Simulation summary

formula & symmetry & system & functional & remark & result \\
\hline
hafnium disulphide & - & freestanding sheet & CHGNet 0.3.0 (machine-learned potential) & - & lowest optical phonon at the zone centre (negative if imaginary) 146.4 cm⁻¹ \\
tetragonal CaPb4S5 & I4/m, #87 & - & PET-OMat-S (machine-learned potential) & - & lowest optical phonon at the zone centre (negative if imaginary) 47.74 cm⁻¹ \\
rhombohedral MnCr2SnSe6 & R3, #146 & - & MACE-MPA-0 (machine-learned potential) & - & lowest optical phonon at the zone centre (negative if imaginary) 62.69 cm⁻¹ \\
cubic uranium trisilicide & Pm-3m, #221 & (001) in-plane biaxial strain of +0.5% & PBEsol & - & lowest optical phonon at the zone centre (negative if imaginary) 184.4 cm⁻¹ \\
rhombohedral Zr6CAs & R-3, #148 & - & HSE06 & - & lowest optical phonon at the zone centre (negative if imaginary) 56.50 cm⁻¹ \\
tetragonal IrTi4Al5 & P4/mmm, #123 & - & PET-OMat-S (machine-learned potential) & - & lowest optical phonon at the zone centre (negative if imaginary) 68.25 cm⁻¹ \\
orthorhombic La4RhAg3 & Pmm2, #25 & - & r2SCAN & - & lowest optical phonon at the zone centre (negative if imaginary) 23.59 cm⁻¹ \\
Mg4Hg4S7Se & P3m1 & - & PET-OMat-S+D3(BJ) (machine-learned potential) & - & lowest optical phonon at the zone centre (negative if imaginary) 15.82 cm⁻¹ \\
Ni6Al5Pb & Cmmm & - & PBEsol & - & lowest optical phonon at the zone centre (negative if imaginary) 53.31 cm⁻¹ \\
rhombohedral HfSeHBr & R3m, #160 & - & LDA & - & lowest optical phonon at the zone centre (negative if imaginary) 128.9 cm⁻¹ \\
tetragonal Sr2Cd3ZnGa4 & P-4m2, #115 & - & PET-OMat-S (machine-learned potential) & - & lowest optical phonon at the zone centre (negative if imaginary) 17.96 cm⁻¹ \\
orthorhombic Fe5PdNi6 & Immm, #71 & - & EAM (force field) & - & lowest optical phonon at the zone centre (negative if imaginary) 89.47 cm⁻¹ \\
cubic CaIn3 & Pm-3m, #221 & - & PET-MAD-S 1.6 (machine-learned potential) & - & lowest optical phonon at the zone centre (negative if imaginary) 69.89 cm⁻¹ \\
rhombohedral HgTl4P4Te & R3m, #160 & - & MACE-MPA-0 (machine-learned potential) & - & lowest optical phonon at the zone centre (negative if imaginary) 11.17 cm⁻¹ \\
monoclinic Ga3Al2N3As2 & Cm, #8 & - & SevenNet-l3i5 (machine-learned potential) & - & lowest optical phonon at the zone centre (negative if imaginary) 62.37 cm⁻¹ \\
GaAl3BN5 & Cm & - & PET-OMat-S (machine-learned potential) & - & lowest optical phonon at the zone centre (negative if imaginary) -121.1 cm⁻¹ \\
Pd12CoSn3 & P4/mmm & - & MACE-MPA-0 (machine-learned potential) & - & lowest optical phonon at the zone centre (negative if imaginary) 49.69 cm⁻¹ \\
tetragonal Mo2Co & I4/mcm, #140 & - & EAM (force field) & - & lowest optical phonon at the zone centre (negative if imaginary) 148.5 cm⁻¹ \\
monoclinic Sr3Cd2P4 & C2/m, #12 & - & PBEsol & - & lowest optical phonon at the zone centre (negative if imaginary) 79.47 cm⁻¹ \\
tetragonal CdZn4Se5 & I4/mmm, #139 & - & PET-OMat-S (machine-learned potential) & - & lowest optical phonon at the zone centre (negative if imaginary) -71.76 cm⁻¹ \\
tetragonal NaIn3P2Te2 & P-4m2, #115 & - & PBEsol & - & lowest optical phonon at the zone centre (negative if imaginary) 20.04 cm⁻¹ \\
Mg2Ni & Fm-3m & - & EAM (force field) & - & lowest optical phonon at the zone centre (negative if imaginary) 229.6 cm⁻¹ \\
orthorhombic chlorine & Cmce, #64 & - & r2SCAN+D3(BJ) & - & lowest optical phonon at the zone centre (negative if imaginary) 47.64 cm⁻¹ \\
orthorhombic MnVRh10 & Imm2, #44 & - & SevenNet-0 (machine-learned potential) & not the ground state & lowest optical phonon at the zone centre (negative if imaginary) 90.93 cm⁻¹ \\
tetragonal Rh8Ag & I4/mmm, #139 & - & SevenNet-0 (machine-learned potential) & doubtful: it relaxed to a cell whose proportions differ from the given one's by over 8% & lowest optical phonon at the zone centre (negative if imaginary) -64.73 cm⁻¹ \\
cubic MgLuCu2 & Fm-3m, #225 & - & r2SCAN & - & lowest optical phonon at the zone centre (negative if imaginary) 92.72 cm⁻¹ \\
orthorhombic Ba3SnO4 & Amm2, #38 & - & PBEsol & - & lowest optical phonon at the zone centre (negative if imaginary) -245.0 cm⁻¹; onset of strong absorption (10 per μm) 2.663 eV; reflectance at 589 nm 20.56 %; refractive index at 589 nm 2.659; extinction coefficient at 589 nm 0.000; refractive index at 193 nm 2.076 \\
triclinic C2H7N3O2 & P-1, #2 & - & r2SCAN+D3(BJ) & - & lowest optical phonon at the zone centre (negative if imaginary) 71.55 cm⁻¹ \\
cubic barium disilicide & P4_332, #212 & (001) in-plane biaxial strain of -0.75% & PBEsol & - & lowest optical phonon at the zone centre (negative if imaginary) 56.98 cm⁻¹ \\
cubic TiTaFeIr & F-43m, #216 & - & PBEsol & - & lowest optical phonon at the zone centre (negative if imaginary) 153.1 cm⁻¹ \\
monoclinic Cd4ZnSTe4 & Cm, #8 & - & Stillinger-Weber (force field) & - & lowest optical phonon at the zone centre (negative if imaginary) 57.26 cm⁻¹ \\
hexagonal CdAl2B6 & P6/mmm, #191 & - & HSE06 & - & lowest optical phonon at the zone centre (negative if imaginary) 172.6 cm⁻¹ \\